## yttrium aluminum iodide (YAlI) (P-3m1, #164)
r²SCAN+rVV10 results
energy of formation: -1.0 eV per atom

## V2FePd3 (Cmmm)
r2SCAN results
energy of formation: -0.2 eV per atom

## calcium thorium sulfide (Ca2ThS3) (P-3m1, #164)
r²SCAN+rVV10 results
energy of formation: -2.3 eV per atom

## Be5 F6 O7 P2 (C2, #5)
PBE results
energy of formation: -2.7 eV per atom

## thallium tin telluride (Tl2SnTe2) (P1, #1), non-spin-polarized
r²SCAN+rVV10 results
energy of formation: -0.3 eV per atom

## TiGeSb (Pnma)
r2SCAN results
energy of formation: -0.4 eV per atom

## cesium zirconium selenide (CsZrSe2) (R-3m, #166)
r²SCAN+rVV10 results
energy of formation: -1.6 eV per atom

## TlBiCl4 (C2/c)
PBE results
energy of formation: -1.1 eV per atom

## cesium thallium lanthanum iodide (Cs2TlLaI6) (Fm-3m, #225)
HSEsol results
energy of formation: -1.5 eV per atom

## intermetallic Li3Tl (Fm-3m, #225)
PBE results
energy of formation: -0.2 eV per atom

## Th3P4-type trihafnium tetranitride
PBE results
energy of formation: -1.5 eV per atom

## zinc iron indium oxide (ZnFeInO4) (P3m1, #156)
r²SCAN+U+rVV10 results
energy of formation: -1.8 eV per atom

## As1 Os1 Te1 (P2_1/c, #14), non-spin-polarized
r2SCAN results
energy of formation: -0.1 eV per atom

## potassium cadmium oxide (K2CdO2) (I4/mmm, #139)
r²SCAN+rVV10 results
energy of formation: -1.3 eV per atom

## potassium sodium bismuth chloride (K2NaBiCl6) (Fm-3m, #225)
HSEsol results
energy of formation: -1.6 eV per atom

## titanium tungsten oxide (Ti2WO6) (P4_2/mnm, #136)
r2SCAN results
energy of formation: -2.9 eV per atom

## europium chromium oxide (EuCr2O4) (P2/c, #13)
r²SCAN+U results
energy of formation: -2.6 eV per atom

## nickel cobalt fluoride (NiCoF6) (P-1, #2)
r²SCAN+U results
energy of formation: -2.0 eV per atom

## Ba4InNbO8 (I41/amd)
r2SCAN results
energy of formation: -2.9 eV per atom

## strontium lutetium copper telluride (SrLuCuTe3) (Cmcm, #63)
r²SCAN+rVV10 results
energy of formation: -1.4 eV per atom

## LiInF4 (Pbcn)
r2SCAN results
energy of formation: -3.0 eV per atom

## rubidium yttrium zinc oxide (RbYZnO3) (R3m, #160)
HSE06 results
energy of formation: -2.3 eV per atom

## barium yttrium copper selenide (BaYCuSe3) (Cmcm, #63)
HSE06 results
energy of formation: -1.8 eV per atom

## MnCrO4 (manganese(II) chromate) (Cmcm, #63)
r2SCAN results
energy of formation: -2.0 eV per atom